DFT results

| Formula | Symmetry | System | Method | Mean distance to the closest neighbouring atom [Å] | Shortest Ge–neighbor distance in the first coordination shell [Å] | Longest Ge–X distance (X = first-shell neighbor) [Å] |
|---|---|---|---|---|---|---|
| La2CoSiGe | Cm, monoclinic | [100] axis strained by -2.4%, remaining dimensions unchanged | r2SCAN meta-GGA | 2.609 | 2.455 | 2.559 |